Computed values

NaI3O8 [P-4]
functional: r²SCAN with the gap of HSE06, with independent particles
k_film(193 nm): 1.15
film refractive index at 193 nm: 2.27

Mn2AlCr3Se8 [R-3m]
functional: r2SCAN meta-GGA
cell volume per atom: 21.7 Å^3/atom

Na3AgO2 [Ibam]
functional: r2SCAN meta-GGA
bulk modulus: 58 GPa

ErBiO3 [R3c]
functional: r²SCANh, of the electrons alone, at long wavelengths
Δn: 0.028
refraction index: 2.139